Simulation summary

Cu2CoSnTe4 (copper cobalt tin telluride) [C2] was studied in PBE, where its E_form equals -0.08 eV atom⁻¹.
Measurements on MgSiO3 (R-3) find a formation enthalpy of -1486.6 kJ/mol (ilmenite, 298 K). akimotoite (MgSiO3) [R-3] was studied in SevenNet-l3i5 (machine-learned potential), where its E_form equals -2.69 eV atom⁻¹.
Zn3SeTe2 [P3m1] was studied in PET-OMAD-S (machine-learned potential), where its E_form equals -0.47 eV atom⁻¹.
Within PBE, FeCoMnNi intermetallic [P4mm] is found to have an E_form of -0.02 eV atom⁻¹.